Calculated properties

When CaCuSeF (space group No. 129) is calculated with r²SCAN, the shear elastic modulus is 34 GPa and the Young's modulus (Y) is 89 GPa.